LaY2RhPd2Sn3 (Amm2, #38), (010) slab, 6.5 Å film by r²SCAN => surface energy 1.30 J/m²
La2IrPd (Fm-3m), (110) surface, 5.0 Å film by GGA-PBEsol => surface energy 0.75 J/m²
RbScGeBr6 (P312, #149), (11-20) slab, 3.5 Å film by GGA-PBEsol => surface energy 0.15 J/m²
Sc3FeGa3Sn2 (P-62m), (10-10) surface, 18.0 Å film by r2SCAN+rVV10 => surface energy 1.23 J/m²
Fe4Co3 (R-3m, #166), (0001) slab, 5.7 Å film by PET-OMat-S (machine-learned potential) => surface energy 2.48 J/m²
HfN (P6_3/mmc, #194), (10-10) slab, 5.4 Å film by HSE (remark: doubtful: it includes the strain energy of another functional's geometry) => surface energy 2.04 J/m²
BaTeS3 (Pnma, #62), (001) slab, 22.0 Å film by r2SCAN+SOC (remark: doubtful: it includes the strain energy of another functional's geometry) => surface energy 0.30 J/m²
Sc6Ga2N (Fm-3m), (111) surface, 20.1 Å film by HSE (remark: doubtful: it includes the strain energy of another functional's geometry) => surface energy 1.27 J/m²
NaAcPb2S4 (I4/mmm, #139), (100) slab, 14.8 Å film by HSE => surface energy 0.32 J/m²
SrLaCu2Sb2 (P-3m1), (11-20) surface, 6.6 Å film by LDA (remark: doubtful: it includes the strain energy of another functional's geometry) => surface energy 1.12 J/m²
LaZrSi (P4/nmm), (100) surface, 4.3 Å film by TM => surface energy 1.40 J/m²
WCo4Al (P-3m1), (10-10) surface, 8.0 Å film by GGA-PBEsol => surface energy 2.67 J/m²
Ti4VGe3 (I4/mcm, #140), (101) slab, 11.1 Å film by PET-OMAD-S (machine-learned potential) => surface energy 1.99 J/m²
KCuCl2 (R-3m), (11-20) surface, 9.7 Å film by PBEsol+D3(BJ) (remark: doubtful: it includes the strain energy of another functional's geometry) => surface energy 0.19 J/m²
SrYAu2Zn2 (P-3m1, #164), (11-20) slab, 9.1 Å film by PET-OMAD-S (machine-learned potential) => surface energy 0.98 J/m²
Sc4RhInGa2 (R-3m), (11-20) surface, 7.1 Å film by MACE-MPA-0 (machine-learned potential) => surface energy 1.02 J/m²
Sc3GeS2 (Immm, #71), (001) slab, 5.6 Å film by GGA-PBEsol => surface energy 1.30 J/m²
HfFeNiSi2 (I-4m2, #119), (100) slab, 3.7 Å film by HISS (remark: doubtful: it includes the strain energy of another functional's geometry) => surface energy 2.43 J/m²
BaMg3 (Fm-3m), (110) surface, 5.5 Å film by vdW-DF-cx (remark: doubtful: it includes the strain energy of another functional's geometry) => surface energy 0.74 J/m²
KAgF6 (R-3m, #166), (11-20) slab, 11.5 Å film by SevenNet-l3i5+D3(BJ) (machine-learned potential) => surface energy 0.16 J/m²
NiCu5 (P-3m1, #164), (11-20) slab, 3.8 Å film by GGA-PBEsol => surface energy 2.08 J/m²
NbVO5 (P2_1/m, #11), (010) slab, 9.2 Å film by CHGNet 0.3.0 (machine-learned potential) => surface energy 0.43 J/m²
Hf2CN4 (P-3m1, #164), (11-20) slab, 3.5 Å film by r²SCAN => surface energy 1.30 J/m²
PdAuSn (I4mm, #107), (110) slab, 7.5 Å film by LDA (remark: doubtful: it includes the strain energy of another functional's geometry) => surface energy 0.82 J/m²